First-principles data

## gaseous SiI4⁻, doublet, anion of: silicon tetraiodide
ωB97X-D3(BJ) results
shortest Si-I distance (center to ligand): 2.491 Å
longest Si-I distance (center to ligand): 2.636 Å
smallest I-Si-I angle: 102 degrees
largest I-Si-I angle: 142 degrees